HSE06 hybrid DFT gives chalcopyrite ZnSnN₂ (at 2.5 GPa) a calculated band gap of 1.28 eV.
r2SCAN meta-GGA gives WMn₂Si (Fm3̄m, No. 225) (remark: without LO-TO splitting) a highest zone-center phonon of 354 cm-1.
sX-LDA gives Sr₂Mn₂OTe₂F₂ (I4/mmm, No. 139) (-1% uniaxial strain along [110]) a magnetic moment of 0.00 μB/atom.
optB88-vdW predicts that NaLaTe₂ (R3̄m, No. 166) has a volume of 34.5 Å³/atom.
r2SCAN meta-GGA gives D03 Fe₃Ge (+3% biaxial strain in the (110) plane, other dimensions held) (remark: without LO-TO splitting) a highest zone-center phonon of 270 cm-1.
vdW-DF-cx predicts that wurtzite-derived ZnSiN₂ has a calculated smallest direct gap of 3.739 eV.
r2SCAN+D3(BJ)+SOC predicts that W2AuPd3 (Pmm2) (+2.4% uniaxial strain along [001]) has a density of states within about 0.2 eV of the Fermi level of 0.509 states/eV per atom, an energy relative to the unstrained cell of 8.231 meV/atom and a uniaxial stress, positive in tension of 7.026 GPa.
r2SCAN meta-GGA predicts that As2STeSe (P2/m) (remark: doubtful) has a hole mass (harmonic mean over directions) of 0.380 m_e.
r2SCAN meta-GGA predicts that Ti2MnRu (Fm-3m) (remark: doubtful) has a formation energy of -0.48 eV/atom.
HSE06+D3(BJ) gives AsF₃ (Pna2₁, No. 33) (at 3 GPa) (remark: without LO-TO splitting) a highest zone-center phonon of 723 cm-1.
HISS predicts that RuRh₂Ga₃ (P4/mmm, No. 123) has a density of states within about 0.4 eV of the Fermi level of 0.159 states/eV per atom.
r2SCAN meta-GGA gives ZrTi₅Ga₂N₂ (Amm2, No. 38) (remark: without LO-TO splitting) a highest zone-center phonon of 577 cm-1.
DFT-LDA gives CuAuSn₈ (C222, No. 21) a formation energy of -0.07 eV/atom.
vdW-DF3-opt2 predicts that CsRb₂Na₃Sb₂ (R3̄m, No. 166) has a calculated band gap of 0.37 eV.
HISS gives ordered LaAs₀.₅Sb₀.₅ (R3̄m, No. 166) a volume of 32.2 Å³/atom.
r2SCAN meta-GGA gives Mg₃CuNi₂In₃ (P6̄2m, No. 189) a density of states within about 0.2 eV of the Fermi level of 0.311 states/eV per atom.
GGA-PBEsol predicts that AgBiO₂ (C2/m, No. 12) has a calculated band gap of 1.10 eV.
HSE06 hybrid DFT gives Fe₅SiAs (P4/mmm, No. 123) a density of states within about 0.2 eV of the Fermi level of 0.315 states/eV per atom, a spin polarisation near the Fermi level of -16.08 % and a largest spin moment on one atom of 2.759 μB.
optB88-vdW gives In₂Sb₂S₃Te₃ (R3̄m, No. 166) (remark: doubtful) a density of states within about 0.2 eV of the Fermi level of 0.243 states/eV per atom.
PBEsol+D3(BJ) gives KNaBa₂Br₆ (R3, No. 146) (remark: doubtful: it includes the strain energy of another functional's geometry) a formation energy of -2.19 eV/atom.
SG4 gives TaNb₂AsSb₂ (Imm2, No. 44) a formation energy of -0.33 eV/atom.
PET-OMat-S (machine-learned potential) predicts that hcp Ag (+2.25% shear strain between [0001] and [11-20]) (remark: without LO-TO splitting) has a highest zone-center phonon of 158 cm-1.
mTASK predicts that ordered In₀.₂Al₀.₈Sb (Imm2, No. 44) has a hole mass (harmonic mean over directions) of 0.240 m_e.
GGA-PBEsol predicts that La₃YBi₄ (Cmmm, No. 65) has a bulk modulus of 54 GPa.